Simulation summary

ωB97M-V//ωB97X-D3(BJ) predicts that gaseous Ga(tBu)2 (name: bis(tert-butyl)gallium) has an energy change of the cation on relaxation from the neutral geometry of -0.89 eV and an E(anion, optimized) − E(anion, neutral geometry) of -0.35 eV.
transition-state theory on optB88-vdW//r2SCAN+rVV10 predicts that the reaction O-H* + SiMe3(NEt2) → O-SiMe3* + HNEt2 (SiMe3(NEt2) = (diethylamino)trimethylsilane) on amorphous SiO2 surface bearing 4.1 OH groups per nm² (surface cell area 1.45 nm², p = 10 Pa) (remark: r2SCAN+rVV10 missed its lab check on sticking probabilities; one patch of a glass that a learned potential made; the adsorbed and transition states count from slightly different forms of the surface; the reference surface relaxed to a lower form; the slab has a lower form) has an Arrhenius parameter E_a for the rate constant from the adsorbed state at 250 °C of 0.43 eV and a log10 of the surface reaction rate constant relative to the adsorbed state, k in s⁻¹, T = 250 °C of 7.5.
r2SCAN ΔSCF on r2SCAN+rVV10 geometries predicts that a C atom (bonded to H and 2 C, and to 3 Mo of the surface) of intact adsorbed CoCp2 on bare Mo(110) surface (θ = 0.89 nm⁻²) (remark: its lab check passed, but had no case like this; partly dissociated, with a bond stretched by over 18%) has a C 1s core-electron binding energy (CEBE) from E_F on a scale anchored to one measured line of 284.37 eV.
rev-vdW-DF2 predicts that SiBr2CH3* → CH3* + SiBr2* on the Si-terminated C49-TiSi2(021) surface (a < c < b) (remark: this method missed its lab check; a lower path, on which other bonds change too, may exist) has a transition-state energy relative to the adsorbed reactant of 1.54 eV.